First-principles data

r²SCAN gives Sr3DyRhO6 [R-3c] a stabilisation energy of the electron polaron of 311 meV.